DFT results

crystal	space group	theory	spectral reflectance R(λ) at 450 nm [%]	spectral reflectance R(λ) at 550 nm [%]	spectral reflectance R(λ) at 633 nm [%]	spectral reflectance R(λ) at 650 nm [%]
NiIrCuGa	No. 216	DFT (r2SCAN)	54	52	57	58
SrRhGa11	C2/m	DFT (r2SCAN)	72	71	72	73
BaAgSn2	No. 63	DFT (r2SCAN)	44	48	47	46
Sc3PdZn3Ge2	P-62m	DFT (r2SCAN)	50	47	49	50
La3ZnGa2	No. 123	DFT (r2SCAN)	62	63	56	57
Ni4AgZn5	P4/mmm	DFT (r2SCAN)	41	55	64	65
TiVWAl	No. 216	DFT (r2SCAN)	51	51	55	55
SrZn3Al2	No. 191	DFT (r2SCAN)	70	66	67	68
Ni3CoTe8	No. 12	r2SCAN+rVV10	55	61	63	63
NbW4Si10	I4/mmm	DFT (r2SCAN)	52	47	44	43
CaYPd2	Fm-3m	DFT (r2SCAN)	38	55	68	70
TiPdZn6	No. 123	DFT (r2SCAN)	56	59	54	55
Pd6Cu5As	Immm	DFT (r2SCAN)	53	59	62	63
ScPt2Ge	No. 63	DFT (r2SCAN)	50	49	49	49
Y4BSe2S	No. 119	DFT (r2SCAN)	27	28	31	32
Sr2IrPd3Sb4	P-4m2	DFT (r2SCAN)	34	43	54	57
TiCoCuZn	F-43m	DFT (r2SCAN)	48	49	51	50
MgTi2	No. 139	DFT (r2SCAN)	66	60	58	58
LaNiGa2	No. 65	DFT (r2SCAN)	46	46	50	50
SrPd4Ag8	No. 139	DFT (r2SCAN)	48	53	58	60
Pd6Cu5Te	No. 71	DFT (r2SCAN)	53	59	62	63
Sc4AuGeC2	No. 187	DFT (r2SCAN)	51	56	53	52
Pd3Ag2Sb2	No. 166	DFT (r2SCAN)	45	55	61	61
Zr2BiSb2	No. 127	DFT (r2SCAN)	48	50	52	53
Ti2Pd9In	No. 123	DFT (r2SCAN)	62	65	67	67
AuNpN	No. 129	DFT (r2SCAN)	39	42	51	51
CaCoIr	Imma	DFT (r2SCAN)	58	59	59	59
SrCo2Ga9	No. 191	DFT (r2SCAN)	57	62	62	62
In5Bi	No. 12	DFT (r2SCAN)	83	83	82	81
PtAuSn2	No. 164	DFT (r2SCAN)	65	71	68	67
CoNi2Pt	No. 25	DFT (r2SCAN)	67	68	68	68
Y4SiAsS2	No. 10	DFT (r2SCAN)	30	31	32	32